Calculated properties

crystal; space group; system; method; remark; result
diamond cubic elemental silicon; Fd-3m; Se substitutional paired with a Te substitutional (Se_Si–Te_Si), energetically preferred configuration in each charge state; HSE06; a charge isn't stable at this strain; charge transition level ε(+1/0) relative to the VBM at +2% biaxial strain in the (001) plane, most favorable defect orientation 0.837 eV
bixbyite yttrium(III) oxide; -; Al at the Y position paired with a native O interstitial (Al_Y–O_i), energetically preferred configuration in each charge state; HSE06; "it may have changed its form; not checked against measurements"; charge transition level ε(+2/0) relative to the VBM at +2% biaxial strain in the (001) plane, most favorable defect orientation 1.025 eV
zincblende gallium(III) phosphide; -; Re at the Ga position (Re_Ga), energetically preferred configuration in each charge state; HSE06; "a doubtful electronic state; it may have changed its form; not checked against measurements"; charge transition level ε(+1/0) relative to the VBM at +2% biaxial strain in the (001) plane, most favorable defect orientation 0.302 eV